We ran PET-MAD-S 1.6 (machine-learned potential) on GaScHf₄N₂ in P6̄m2, #187 (+2% uniaxial strain parallel to [11̄00]) and found that its strain energy per atom is 4.804 meV/atom and its uniaxial tensile stress (negative in compression) is 4.620 GPa.
We ran rVV10 on BiBa₃As₄ in Immm, #71 (under uniaxial strain of +2.25% in the [001] direction, other dimensions fixed) and found that its strain energy per atom is 3.284 meV/atom and its uniaxial tensile stress (negative in compression) is 1.337 GPa.
When Bi3SbSeTe5 in R3m (+3% biaxial strain in the (0001) plane, other dimensions held) is calculated with GFN1-xTB (tight binding), the strain energy per atom is 15.22 meV/atom and the mean biaxial stress (tension positive) is 2.582 GPa.
We ran HISS+SOC on Ba3Ag2Sb4 in C2/m (+4.5% shear strain between [001] and [010]) and found that its strain energy per atom is 3.120 meV/atom and its shear stress is 0.664 GPa.
We ran PBEsol on Al₄CuNi in P3m1, #156 ((101̄0) in-plane biaxial strain of -3%) (remark: doubtful) and found that its strain energy per atom is 16.73 meV/atom.
When AlGaIn₂O₆ in Cm, #8 ((010) in-plane biaxial strain of +0.5%) is calculated with SevenNet-0 (machine-learned potential), the strain energy per atom is 0.459 meV/atom and the mean biaxial stress (tension positive) is 1.180 GPa.
We ran HSE06 on Mo₅Ti₃ in P4/mmm, #123 ((110) in-plane biaxial strain of +2.4%) (remark: doubtful) and found that its strain energy per atom is 9.224 meV/atom.
When Al₄Ag₅ in Immm, #71 ((010) in-plane biaxial strain of +2.4%) is calculated with PET-OMAD-S (machine-learned potential), the strain energy per atom is 5.543 meV/atom and the mean biaxial stress (tension positive) is 2.291 GPa.
When BiAg₆Au₂ in Immm, #71 ([100]–[001] shear strain: +1.5%) is calculated with PET-MAD-S 1.6 (machine-learned potential), the strain energy per atom is 0.352 meV/atom and the shear stress is 0.400 GPa.
We ran r²SCAN+rVV10 on Zr₄N₂O₅ in I4cm, #108 ((110) in-plane biaxial strain of +2%) and found that its strain energy per atom is 11.67 meV/atom and its mean biaxial stress (tension positive) is 7.676 GPa.
We ran LDA+U on cesium uranyl chloride in C2/m, #12 ((001) in-plane biaxial strain of +0.75%) and found that its strain energy per atom is 0.261 meV/atom and its mean biaxial stress (tension positive) is 0.211 GPa.
We ran PET-OMat-S (machine-learned potential) on NiCa₂N₂ in I4/mmm, #139 ([001]–[110] shear strain: +3.6%) and found that its strain energy per atom is 1.880 meV/atom and its shear stress is 1.048 GPa.
We ran MACE-MPA-0 (machine-learned potential) on Zn₂CdSeTe₂ in P3m1, #156 (+0.75% uniaxial strain parallel to [112̄0]) and found that its strain energy per atom is 0.240 meV/atom and its uniaxial tensile stress (negative in compression) is 0.339 GPa.
We ran EAM (force field) on Co₆W₇ in R3̄m, #166 ((101̄0) in-plane biaxial strain of +1.2%) and found that its strain energy per atom is 4.556 meV/atom and its mean biaxial stress (tension positive) is 4.241 GPa.
When AuFe₄Mo in F4̄3m, #216 ((001) in-plane biaxial strain of -2%) is calculated with EAM (force field), the strain energy per atom is 9.937 meV/atom and the mean biaxial stress (tension positive) is -6.160 GPa.
We ran PET-OMat-S (machine-learned potential) on oP10-iron tetraboride ((001) in-plane biaxial strain of +1.5%) and found that its strain energy per atom is 5.779 meV/atom and its mean biaxial stress (tension positive) is 8.259 GPa.